Computed values

Crystal & Case & Theory & Remark & Result \\
\hline
non-crystalline GeSiSeS (atomic ratio Ge:Si:Se:S = 5:26:56:13) & - & r2SCAN+rVV10 & a learned potential made the glass; its conductivities tend to be high & Cahill minimum lattice thermal conductivity at 300 K 0.28 W/mK; Cahill-Pohl minimum thermal conductivity at high temperature 0.28 W/mK; longitudinal sound velocity 2.36 km s⁻¹; transverse elastic wave velocity 1.32 km s⁻¹ \\
non-crystalline SrTiO3 & C interstitial defect (C(i)), site average & HSE06 & this method failed its lab check; a learned potential made the glass & effective U for charge state +1 -0.33 eV; effective U for charge state 0 0.36 eV; effective U for charge state -1 0.08 eV \\